Task: estimate the HSE06 on r2SCAN geometries result for a Zn atom (bonded to 4 O; 3.72 Å from the defect) at interstitial H (charge -1; as H on metal; nearest metals Zn at 1.6 Å, Zn at 1.7 Å, Zn at 2.7 Å, Zn at 2.8 Å and In at 2.8 Å) in amorphous In-Zn mixed oxide with a molar In-to-Zn ratio of 1:5 (remark: such values missed their lab check; a learned potential made the glass; usually not the lowest form at this charge).
Answer: quadrupole coupling C_Q of ⁶⁷Zn 21.2 MHz